In5Al2N2P5 [Imm2], neutral Al-site vacancy (V_Al) (next to 4 P), 28-atom cell by r²SCAN -> mean outward relaxation of the nearest neighbours around the defect -0.433 Å, largest host-atom relaxation distance 1.617 Å
SrAu3Sn2 [P-1], neutral Sn-site vacancy (V_Sn) (7-fold site), 24-atom cell by r²SCAN -> mean outward relaxation of the nearest neighbours around the defect -0.087 Å, largest host-atom relaxation distance 0.380 Å